compound & symmetry & system & method & remark & density of electronic states g(E) within roughly 0.2 eV on either side of the Fermi level [states/eV per atom] \\
\hline
CsCl-type RhZn & - & (110) face, slab thickness = 10.5 Å & r2SCAN & doubtful: the k-mesh, or the interpolation on it, may be too coarse & 0.722 \\
Pd2AuAg2In2 & C2/m, monoclinic & - & HSE06 & - & 0.258 \\